r²SCAN+SOC run on Ti₅TaIr₂ intermetallic (No. 115), neutral missing Ti atom (site 1 of 2), 32-atom cell, from the pure elements (remark: doubtful: it includes the strain energy of another functional's geometry) finished: defect formation energy = 2.89 eV
GGA-PBEsol run on Sr2Ag4In3Al (P-4m2), neutral Al-on-Ag antisite (site 3 of 3), 30-atom cell, from the pure elements finished: defect formation energy = 0.10 eV
GGA-PBEsol run on CsCl-type LaIn (Pm-3m), neutral La-on-In antisite, 32-atom cell, In-rich (remark: doubtful) finished: defect formation energy = 2.35 eV
PET-OMAD-S (machine-learned potential) run on SiSbSe₃, neutral missing Sb atom in a sheet, 30-atom cell, from the pure elements finished: defect formation energy = 1.86 eV